{"compound": "monoclinic YPdRuO5", "space_group": "P2/m, no. 10", "method": "r²SCAN", "magnetic moment [μB per atom]": 0.0}
{"compound": "cubic CaFe8As24(100) slab", "space_group": "Pm-3, no. 200", "method": "r²SCAN", "surface formation energy [J/m^2]": 0.9}
{"compound": "monoclinic ZnNi2ZrO5", "space_group": "P21/c, no. 14", "method": "r²SCAN+U", "ρ_calc [g/cm³]": 6.09, "formation energy with respect to competing phases [meV atom⁻¹]": 62}
{"compound": "CuGa3O6", "space_group": "Ia-3", "method": "r²SCAN", "calculated smallest direct band-gap energy E_g,dir [eV]": 1.18}
{"compound": "monoclinic Sn3O2", "space_group": "P21, no. 4", "method": "r²SCAN+rVV10", "ρ_calc [g/cm³]": 6.16, "cohesive energy [eV atom⁻¹]": 4.32, "DOS at the Fermi level [per eV per atom]": 0.007}
{"compound": "tetragonal In2GeTe4", "space_group": "I-4, no. 82", "method": "DD-r²SCANH with spin-orbit coupling", "calculated band-gap energy [eV]": 1.1}
{"compound": "monoclinic Zr4Sb2O13", "space_group": "C2/c, no. 15", "method": "HSE", "calculated band-gap energy [eV]": 3.9}
{"compound": "rhombohedral TiTaO3F3", "space_group": "R3, no. 146", "method": "derived from r²SCAN and from the RPA on formation and cohesion (on r²SCAN's orbitals)", "abs(ΔE_f(RPA) − ΔE_f(DFT)) [eV atom⁻¹]": 0.18}
{"compound": "Ti2CrAl5", "space_group": "P4/mmm", "method": "GGA-PBEsol", "ρ_calc [g/cm³]": 3.98, "formation energy with respect to competing phases [meV atom⁻¹]": 24, "DOS at the Fermi level [per eV per atom]": 0.31}
{"compound": "3C-BaOsO3", "method": "GGA-PBEsol", "heat of formation [eV atom⁻¹]": -1.8}
{"compound": "VCuSi", "space_group": "Pnma", "method": "r²SCAN", "magnetic moment [μB per atom]": 0.0}
{"compound": "Ga2MoO5", "space_group": "Pnnm", "method": "r²SCAN", "heat of formation [eV atom⁻¹]": -2.0}